Si (110) with a ZnGeAs2 (110) overlayer; r2SCAN+rVV10; interfacial work of separation 2.55 J m⁻²; closest atomic contact across the interface 2.33 angstrom; potential step due to the interface dipole -0.24 eV
InGaO3 (11-20) with a PdTe (10-10) overlayer; r2SCAN+rVV10 (remark: this method failed a lab check: work of separation); interfacial work of separation 0.51 J m⁻²
R-3m CaCN2(11-20) on I41/amd GdVO4(100); r2SCAN+rVV10; interfacial work of separation 0.83 J m⁻²; minimum distance across the interface d_min 2.34 angstrom; interfacial dipole shift -0.83 eV
Fd-3m MgCu2(111) on P63/mmc C(0001); r2SCAN+rVV10; interfacial work of separation 0.48 J m⁻²; minimum distance across the interface d_min 2.88 angstrom; ΔΦ (MgCu2 relative to C) 0.20 eV
AgCd2GaS4 (100) with a LiPb (01-12) overlayer; r2SCAN+rVV10 (remark: this method failed a lab check: work of separation); interfacial work of separation 0.74 J m⁻²
Ta2O5 (100) with an AlGaN2 (100) [wurtzite (11-20)] overlayer; r2SCAN+rVV10; interfacial work of separation 2.74 J m⁻²; minimum distance across the interface d_min 1.81 angstrom; interfacial dipole shift -1.21 eV
Fm-3m Li2O(111) on P63/mmc MoSe2(0001); r2SCAN+rVV10; interfacial work of separation 0.38 J m⁻²; minimum distance across the interface d_min 3.12 angstrom; interfacial dipole shift -0.65 eV
Ga2AsP (100) [zincblende (110)] with a cubic GeTe (100) overlayer; r2SCAN+rVV10; interfacial work of separation 0.61 J m⁻²; minimum distance across the interface d_min 2.43 angstrom; interfacial dipole shift -0.47 eV